Compound & System & Theory & WF after adsorption [eV] \\
\hline
pristine Ir(111) & intact adsorbed iPrOH, surface coverage 0.98 nm⁻² & r2SCAN on r2SCAN+rVV10 geometries & 4.50 \\